First-principles data

When trigonal YbMg2Bi2 [P-3m1] is calculated with Boltzmann equation in r²SCAN+rVV10, the mean relative phonon linewidth at 300 K (dispersion-corrected r2SCAN) is 1.0 %.

We ran Boltzmann equation in r²SCAN+rVV10 on monoclinic CsCu3TiSe4 [P2] (temperature: 300) and found that its mean relative phonon linewidth at 300 K (dispersion-corrected r2SCAN) is 10.5 %.